DFT results

| Compound | System | Method | Remark | 0 K thermochemical threshold energy [eV] |
|---|---|---|---|---|
| S⁻ formation from gaseous MoS3 by electron-induced ion-pair dissociation, leaving MoS2⁺ | - | PBE0-D3(BJ)//ωB97X-D3(BJ) | not checked against measurements; the double hybrid and the other functionals disagree | 10.22 |
| capture of a free electron by vapor-phase CF3OCH3 with dissociation to CF3O⁻ + CH3 | parent molecule: methyl trifluoromethyl ether | B2GP-PLYP-D3(BJ)//ωB97X-D3(BJ) | not checked against measurements | -0.45 |
| gas-phase dissociative electron attachment e⁻ + Ni(OH)(Me-amd) → Ni(Me-amd) + OH⁻ | Me-amd: N,N'-dimethylacetamidinato | PBE0-D3(BJ)//ωB97X-D3(BJ) | not checked against measurements | 2.30 |
| gas-phase dissociative ionization e⁻ + CF2=CFCH=CH2 → CH2CHCFCF⁺ (rearranged) + F + 2 e⁻ | parent molecule: 1,1,2-trifluoro-1,3-butadiene | r²SCAN-D4//ωB97X-D3(BJ) | - | 12.47 |
| the gas-phase dissociative ionization e⁻ + furan → C4H3O (SMILES [c]1ccoc1) + H⁺ + 2 e⁻ | - | CCSD(T)//ωB97X-D3(BJ) | - | 18.72 |
| electron-induced ion-pair dissociation of gaseous BCl(AsH3) into AsH3⁺ and BCl⁻ | - | CCSD(T)//ωB97X-D3(BJ) | not checked against measurements; the neutral has a lower form | 9.82 |
| gas-phase dissociative ionization e⁻ + AlH3(SMe2) → AlH3 + Me2S⁺ + 2 e⁻ | - | B2GP-PLYP-D3(BJ)//ωB97X-D3(BJ) | not checked against measurements | 9.41 |
| capture of a free electron by vapor-phase MgBr(OH) with dissociation to MgBr⁻ + OH | - | r²SCAN-D4//ωB97X-D3(BJ) | not checked against measurements | 2.97 |
| the gas-phase dissociative electron attachment e⁻ + Ga(allyl)Me → Ga(allyl)⁻ (rearranged) + CH3 | - | r²SCAN-D4//ωB97X-D3(BJ) | not checked against measurements | 0.99 |
| dissociative ionization of gaseous C2H3 into C2H2 + H⁺ + 2 e⁻ by electron impact | parent molecule: vinyl radical | B2GP-PLYP-D3(BJ)//ωB97X-D3(BJ) | not checked against measurements | 15.03 |
| dissociative ionization of gaseous SiHBr2 into SiHBr + Br⁺ + 2 e⁻ by electron impact | - | r²SCAN-D4//ωB97X-D3(BJ) | not checked against measurements | 14.81 |
| dissociative ionization of gaseous TiCl3 into TiCl2 + Cl⁺ + 2 e⁻ by electron impact | - | ωB97M-V//ωB97X-D3(BJ) | not checked against measurements | 17.37 |
| gas-phase ion-pair formation e⁻ + InMe2(SMe) → InMe2⁺ + SMe⁻ + e⁻ | - | r²SCAN-D4//ωB97X-D3(BJ) | not checked against measurements | 7.20 |
| the gas-phase dissociative electron attachment e⁻ + Ru(PhEt) → Ru⁻ + PhEt | PhEt: ethylbenzene | ωB97M-V//ωB97X-D3(BJ) | not checked against measurements; an atom's spin-orbit lowering may be too small | 1.00 |
| gas-phase dissociative ionization e⁻ + InMe2(OMe) → InMe2⁺ + OCH3 + 2 e⁻ | - | r²SCAN-D4//ωB97X-D3(BJ) | not checked against measurements | 9.05 |
| the gas-phase ion-pair formation e⁻ + AlMe(NEt2) → AlMe⁺ + NEt2⁻ + e⁻ | - | CCSD(T)//ωB97X-D3(BJ) | not checked against measurements | 9.48 |
| the gas-phase dissociative ionization e⁻ + Co(OMe) → Co + OCH3⁺ (rearranged) + 2 e⁻ | - | CCSD(T)//ωB97X-D3(BJ) | not checked against measurements; a ground state's spin is unsure | 10.36 |
| GeCl3⁺ + NCO + 2e⁻ channel in electron ionization of gas-phase GeCl3(NCO) | - | PBE0-D3(BJ)//ωB97X-D3(BJ) | not checked against measurements | 12.33 |
| dissociative electron attachment to gas-phase BiBr3 yielding Br⁻ and BiBr2 | - | PBE0-D3(BJ)//ωB97X-D3(BJ) | not checked against measurements | -0.67 |
| dissociative ionization of gaseous GeFI3 into GeI3 + F⁺ + 2 e⁻ by electron impact | - | B2GP-PLYP-D3(BJ)//ωB97X-D3(BJ) | not checked against measurements | 22.12 |
| gas-phase dissociative electron attachment e⁻ + Al(iPr)Cl2 → AlCl2⁻ + iPr | - | B2GP-PLYP-D3(BJ)//ωB97X-D3(BJ) | not checked against measurements | 0.82 |
| electron-impact cleavage of gaseous [LiF]2 into the monomer cation LiF⁺, a neutral LiF monomer and 2 outgoing electrons | - | ωB97M-V//ωB97X-D3(BJ) | not checked against measurements | 13.52 |
| reaction GaHFCl(g) + e⁻ → GaHCl⁻(g) + F(g) | - | r²SCAN-D4//ωB97X-D3(BJ) | not checked against measurements | 3.53 |
| dissociative electron attachment to gas-phase CrH2 yielding H⁻ and CrH | - | CCSD(T)//ωB97X-D3(BJ) | not checked against measurements | 1.42 |
| the gas-phase dissociative ionization e⁻ + NH2 → NH⁺ + H + 2 e⁻ | - | CCSD(T)//ωB97X-D3(BJ) | not checked against measurements; a ground state's spin is unsure; spin-contaminated | 17.42 |
| gas-phase electron-impact dissociative ionization AuCl(N2) + e⁻ → Au(N2)⁺ (rearranged) + Cl + 2e⁻ | - | ωB97M-V//ωB97X-D3(BJ) | not checked against measurements | 11.96 |
| dissociative electron attachment to gas-phase MnO3Cl yielding Cl⁻ and MnO3 | - | ωB97M-V//ωB97X-D3(BJ) | not checked against measurements; unsure, as CCSD(T) disagrees; the double hybrid and the other functionals disagree | -1.47 |
| dissociative electron attachment to gas-phase PdOBr yielding Br⁻ and PdO | - | CCSD(T)//ωB97X-D3(BJ) | not checked against measurements | -0.64 |
| the gas-phase dissociative ionization e⁻ + PGMEA → CH3OCH2CHCH3 + OAc⁺ (rearranged) + 2 e⁻ | parent molecule: 1-methoxy-2-propyl acetate | ωB97M-V//ωB97X-D3(BJ) | - | 11.48 |
| the gas-phase dissociative ionization e⁻ + MeN=CH2 → H2CN⁺ (rearranged) + CH3 + 2 e⁻ | parent molecule: N-methylmethanimine | B2GP-PLYP-D3(BJ)//ωB97X-D3(BJ) | this method's mean absolute error is over its lab check's limit | 10.34 |
| the gas-phase ion-pair formation e⁻ + ZnHEt → ZnEt⁺ + H⁻ + e⁻ | - | CCSD(T)//ωB97X-D3(BJ) | not checked against measurements | 9.58 |
| gas-phase dissociative ionization e⁻ + SnMe2(iPr) → SnMe2 + iPr⁺ + 2 e⁻ | - | PBE0-D3(BJ)//ωB97X-D3(BJ) | not checked against measurements | 8.69 |